{"compound": "Pt6GaGe", "space_group": "I-42m, #121", "system": "neutral Ga_Ge, 32-atom supercell, referenced to the pure elements", "method": "PET-MAD-S 1.6 (machine-learned potential)", "defect formation enthalpy ΔHf [eV]": -0.7}
{"compound": "AgAsO3", "space_group": "R-3, #148", "system": "neutral As_i, 30-atom supercell, referenced to the pure elements", "method": "HSE06", "remark": "doubtful: it includes the strain energy of another functional's geometry", "defect formation enthalpy ΔHf [eV]": 3.7}
{"compound": "MoRh7", "space_group": "Fm-3m, #225", "system": "neutral V_Mo, 32-site supercell, μ_Mo at the Mo-rich limit", "method": "HSE06", "remark": "doubtful: it includes the strain energy of another functional's geometry", "defect formation enthalpy ΔHf [eV]": 1.7}
{"compound": "Y3Pd3Ag2", "space_group": "P63/mcm, #193", "system": "neutral Ag_Y, 32-atom supercell, referenced to the pure elements", "method": "r2SCAN", "defect formation enthalpy ΔHf [eV]": 1.4}